Simulation summary

Crystal, Case, Functional, Remark, Result
clean monoclinic HfO2(001) surface, "Si atom (bonded to 3 H and N, and to O and Hf of the surface) of intact adsorbed trisilylamine, θ = 0.95 nm⁻²", r2SCAN ΔSCF on r2SCAN+rVV10 geometries, "not checked against measurements; the surface is metastable, as it has a lower form; at best metastable, as a reacted form is lower; a bond of the surface opens", chemical shift of the silicon 2p3/2 binding energy relative to silicon bound to 3 H and N in SiH3(NSi2H6) vapour 0.12 eV; initial-state contribution to the Si 2p3/2 core-level shift relative to Si bonded to 3 H and N in gaseous SiH3(NSi2H6) 1.74 eV; final-state relaxation contribution to the Si 2p3/2 BE shift with respect to the Si atom bonded to 3 H and N in the gas-phase SiH3(NSi2H6) molecule -1.62 eV
"(0001)-oriented wurtzite-phase ZnO, surface-hydroxylated to 5.6 bridging OH groups/nm²", "Si atom (in SiH3; bonded to 3 H, and to O of the surface) of the adsorbed product of the step O-H* + SiH3(NiPr2) → O-SiH3* + HNiPr2, θ = 0.92 nm⁻²", HSE06 ΔSCF on r2SCAN+rVV10 geometries, not checked against measurements; the slab has an unscreened polarization field; the product may have lower forms, chemical shift of the silicon 2p3/2 binding energy relative to silicon bound to 3 H and N in SiH3(NiPr2) vapour -1.73 eV
pristine β-Si3N4(0001), "Si atom (in SiH2; bonded to 2 H, and to N and Si of the surface) of reacted Si2H6 (split into SiH2 (on N and Si), H (on Si) and SiH3 (on N and Si)), θ = 0.67 nm⁻²", PBEsol ΔSCF on r2SCAN+rVV10 geometries, "not checked against measurements; the surface is metastable, as it has a lower form; other products may be lower", Si 2p3/2 BE shift (reference: Si attached to Si and 3 H in Si2H6 vapor) -0.38 eV
"bare cubic TaN(100), distorted", "Si atom (bonded to 2 H and N, and to N of the surface) of intact adsorbed trisilylamine, coverage 0.65 per nm²", PBEsol ΔSCF on r2SCAN+rVV10 geometries, "not checked against measurements; the thin slab distorts; the surface is metastable, as it has a lower form; the slab is probably too thin, so it may be 0.4 eV off; at best metastable, as a reacted form is lower; a bond of the surface opens", "Si 2p3/2 CLS (reference: Si bonded to 3 H and N in SiH3(NSi2H6) gas, WF of the adsorbate-free surface added) -2.20 eV"